Simulation summary

- HoY3N4 (space group #221): r2SCAN meta-GGA (remark: 4f levels left out) calculated E_gap 0.54 eV
- (131)-oriented K3Cd2SbO6 surface (space group #12): r2SCAN meta-GGA surface energy per unit area 0.55 J/m2
- cinnabar (mercury sulfide) (space group #154): r²SCAN+rVV10 lattice thermal conductivity along the a axis at 300 K from the Boltzmann transport equation with r2SCAN 1.05 W/(m K), b-axis κ_l at T = 300 K obtained by solving the BTE with the r²SCAN functional 1.05 W/(m K), c-axis κ_lat at 300 K from first-principles Boltzmann transport (r²SCAN) 1.58 W/(m K), κ-weighted median phonon MFP (r2SCAN, BTE, 300 K) 15.6 nm, isotopically pure average lattice thermal conductivity at 300 K (r2SCAN, BTE) 1.23 W/(m K), proportion of heat-carrying phonon scattering due to four-phonon interactions in an r2SCAN BTE calculation at 300 K 19.7 %
- ZnAlSbTe (space group #160), temperature: 300: Boltzmann equation in the hybrid HSE06 orientationally averaged κ_ph at T = 300 K from the BTE with HSE06 force constants 15.43 W/(m K), phonon thermal conductivity κ_ph in the direction where it is lowest, from the Boltzmann equation with HSE06 at 300 K 14.28 W/(m K), ratio of largest to smallest principal lattice thermal conductivity at 300 K from the phonon Boltzmann equation at the HSE06 level 1.12, avg. phonon linewidth/frequency (300 K, BTE, HSE06) 0.63 %